| formula | symmetry | theory | result |
|---|---|---|---|
| Li8PoTe3 | Pm-3m, No. 221 | PBEsol | atomic volume 22.8 A^3/atom |
| V2Pd | Fmmm, No. 69 | rev-vdW-DF2 | density of states N(E) averaged over approximately EF ± 0.2 eV 1.044 states/eV per atom; average electron speed at the Fermi level 3.110 10⁵ m/s |